Computed values

Ga4InAl3Sb8 in P1, No. 1 by GGA-PBEsol => InGaSb2–AlGaSb2 mixing energy (Cm endmembers as reference) 1.968 meV/atom